Computed values

An ordered monolayer of the amine C8H19N (R-NH2 → RNH2*, R = octyl) on bare Ta(110) (5.21 molecules per nm², 2 per cell) was studied in rev-vdW-DF2 (remark: this kind of calculation missed its lab check), where its monolayer thickness (from the uncoated surface's top atom to the molecules', not counting H) equals 11.9 Å. Within rev-vdW-DF2, an ordered monolayer of the sulfonic acid C6H6O3S (R-SO3H → RSO3* + ½ H2, R = phenyl) on clean rhodium (111) surface (4.6 molecules per nm², 2 per cell) (remark: this kind of calculation missed its lab check) is found to have a monolayer thickness (from the uncoated surface's top atom to the molecules', not counting H) of 7.1 Å.